r2SCAN+rVV10 predicts that the (0001) CsHf3ZrN5 surface [R3m] has a γ_surf of 0.20 J m⁻².
r2SCAN+rVV10 gives the (100) RhTaO4 surface [I4_1md] a γ_surf of 1.49 J m⁻².
r²SCAN predicts that the (10-10) Al4W3N8 surface [P6_3/mmc] has a γ_surf of 1.97 J m⁻².
r²SCAN predicts that the (10-10) surface of Re3Pt4 [P63/m] has a γ_surf of 2.55 J m⁻².